Calculated properties

| formula | symmetry | method | remark | energy of mixing from Pb3Te2Br2 and Pb3Se2Br2 in the C2/m structure [meV/atom] |
|---|---|---|---|---|
| Pb$_{6}$Te$_{3}$SeBr$_{4}$ | #1 | GGA-PBEsol | - | 3.377 |
| Pb3TeSeBr2 | P-1 | revTPSS | doubtful: it includes the strain energy of another functional's geometry | 8.162 |